Computed values

[DFT-LDA] trigonal ordered Hg0.5Zn0.5S0.5Se0.5 (space group P3m1), (0001) biaxial strain, ε = +0.8%: E_strained − E_unstrained = 0.965 meV atom⁻¹, average in-plane normal stress (+ tensile, − compressive) = 0.830 GPa
[CHGNet 0.3.0+D3(BJ) (machine-learned potential)] trigonal ordered W0.75Mo0.25S0.5Se1.5 (space group P3m1), (0001) biaxial strain, ε = -0.8%: E_strained − E_unstrained = 1.631 meV atom⁻¹, average in-plane normal stress (+ tensile, − compressive) = -1.601 GPa
[CHGNet 0.3.0 (machine-learned potential)] tetragonal Ba2TiSnO6 (space group P4/mmm), (001) biaxial strain, ε = -0.5%: E_strained − E_unstrained = 0.601 meV atom⁻¹, average in-plane normal stress (+ tensile, − compressive) = -1.391 GPa
[PET-OMat-S (machine-learned potential)] hexagonal HfZrVRe3 (space group P63mc), (0001) biaxial strain, ε = -1.5%: E_strained − E_unstrained = 10.48 meV atom⁻¹, average in-plane normal stress (+ tensile, − compressive) = -6.718 GPa